First-principles data

1. Sc3Fe7Al2 in R-3m: DFT-r2SCAN μ_0M_s 0.83 T, spin polarization at the Fermi level -29 %
2. Co2NiIr in I-4m2: DFT-r2SCAN μ_0M_s 1.37 T, spin polarization at the Fermi level -44 %
3. FePt6Au in P4/mmm: DFT-r2SCAN μ_0M_s 0.49 T, spin polarization at the Fermi level 0.0 %
4. Tl2Mn2SnS6 in C2/m: DFT-r2SCAN μ_0M_s 0.36 T, spin polarization at the Fermi level 100 %
5. Ca5Au2Bi in I4/mcm: DFT-r2SCAN μ_0M_s 0.018 T, spin polarization at the Fermi level 20 %
6. Tl2Np2TiS6 in C2/m: r2SCAN+rVV10 μ_0M_s 0.32 T, spin polarization at the Fermi level 100 %
7. Li4MnTaO6 in C2: r2SCAN+U μ_0M_s 0.42 T
8. SrNi2Ir in R-3m: DFT-r2SCAN μ_0M_s 0.14 T, spin polarization at the Fermi level -76 %
9. Zr3VPd12 in P4/mmm: DFT-r2SCAN μ_0M_s 0.090 T, spin polarization at the Fermi level 51 %
10. Ba2UNpO6 in P-1: r2SCAN+U μ_0M_s 0.34 T
11. K2U2PuTe6 in C2/m: r2SCAN+rVV10 μ_0M_s 0.27 T, spin polarization at the Fermi level 100 %
12. PuWN3 in R3c: DFT-r2SCAN μ_0M_s 0.93 T
13. NiCu2 in Cm: DFT-r2SCAN μ_0M_s 0.072 T, spin polarization at the Fermi level -21 %
14. Co2AuAl3 in P4/mmm: DFT-r2SCAN μ_0M_s 0.23 T, spin polarization at the Fermi level 18 %
15. Pd4Pt5Cu in P4/mmm: DFT-r2SCAN μ_0M_s 0.18 T, spin polarization at the Fermi level -19 %
16. Na3Sr(O2)4 in Fmmm: DFT-r2SCAN μ_0M_s 0.22 T, spin polarization at the Fermi level -100 %